Q: What does HSE06 give for the (100) surface of cubic Hf3N4 (I-43d) (ending in half a plane of Hf over 2 N, from the bulk band edges)?
A: The electron affinity is 2.0 eV.

Task: estimate the HSE06 result for a pair made of gallium at the zirconium position and niobium at the zirconium position (Ga_Zr–Nb_Zr) in monoclinic ZrO₂ (P2₁/c).
Answer: binding energy (positive if they attract) (Ga_Zr(0) + Nb_Zr(+1) → Ga_Zr–Nb_Zr(+1)) 0.15 eV, binding energy (positive if they attract) (Ga_Zr(-1) + Nb_Zr(+1) → Ga_Zr–Nb_Zr(0)) 0.39 eV, binding energy (positive if they attract) (Ga_Zr(-1) + Nb_Zr(0) → Ga_Zr–Nb_Zr(-1)) 0.09 eV and binding energy (positive if they attract) (Ga_Zr(-1) + Nb_Zr(-1) → Ga_Zr–Nb_Zr(-2)) -0.09 eV

Task: estimate the r2SCAN result for the (010) facet of BaSi₆ON₈ (Imm2) (terminated by 2 N, with N beneath).
Answer: empty surface states below conduction bottom 0.58 eV and tensile surface stress averaged over directions 0.7 N/m

Task: estimate the r²SCAN with HSE06 band edges result for nitrogen at the sulfur position (N_S) in Cu₂CdGeSe₂S₂ (C2).
Answer: transition level above valence band (0/-1) 0.08 eV and transition level below conduction band (0/-1) 1.12 eV

Task: estimate the r2SCAN result for the (001) surface of FePd7 (I4/mmm) (ending in 2 Pd over FePd).
Answer: work function 4.8 eV

Q: What does r2SCAN give for the (0001) facet of ScCrC₂ (P6₃/mmc) (Sc-terminated, with C beneath)?
A: The work function is 3.7 eV.

Q: What does r2SCAN give for the (021) facet of BaRh₂Si₉ (C2/c) (terminated by Ba (out of BaRh), with Si, Rh (out of BaRh) and Si beneath, from the bulk band edges)?
A: The ionization potential is 3.0 eV.

Task: estimate the r2SCAN result for the (101) facet of ThCr2Si2-type SrCo₂P₂ (P-terminated, with Co beneath).
Answer: tensile surface stress averaged over directions 0.7 N/m

Q: What does r²SCAN with HSE06 band edges give for magnesium at the yttrium position (Mg_Y) in YOF (Pnma) (in the growth limit that most favours this defect) (remark: further charges may be stable)?
A: The formation energy with Fermi level in mid gap is 0.40 eV.

Q: What does DD-RSH-CAM give for lithium at the zinc position (Li_Zn) in ilmenite-type ZnTiO₃ (remark: further charges may be stable)?
A: The transition level above valence band (+1/-1) is 1.53 eV and the transition level below conduction band (+1/-1) is 4.53 eV.

Q: What does r2SCAN give for the (010) facet of Cu₃Si (Pmmn) (terminated by half a layer of CuSi, with 2 Cu beneath)?
A: The tensile surface stress averaged over directions is 1.2 N/m.

Q: What does r²SCAN with HSE06 band edges give for thulium at the aluminum position (Tm_Al) in rock-salt AlN (remark: 4f levels left out)?
A: The transition level above valence band (0/-1) is 5.83 eV and the transition level below conduction band (0/-1) is 0.23 eV.